DFT results

compound; case; method; remark; ΔE_seg (reference: same defect in bulk TiSi2, negative = segregation favored) [eV]
diffusion of the Si self-interstitial along the coincidence interface of C54 TiSi2(001) with Si-terminated 3C-SiC(111); coincidence cell of 3:7 surface cells, in-plane misorientation 10.7°, SiC slab strained by 1.6% and 1%, a axis shortest and c axis longest; DFT-r2SCAN; "this method missed its lab check; an idealized interface; may depend on the cell's width"; -0.70
diffusion of the Si self-interstitial along the (101) twin boundary in C54 TiSi2; with a the shortest axis and c the longest; DFT-r2SCAN; not checked against measurements; 0.34
diffusion of the Si self-interstitial along the coincidence interface of C54 TiSi2(001) with two sheets of graphene; matched at 1:4 surface cells, rotated by 0.1°, graphene strained by -2.8% and -3.4%, with a the shortest axis and c the longest; rev-vdW-DF2; "the same calculation in r2SCAN missed its lab check; an idealized interface"; -1.66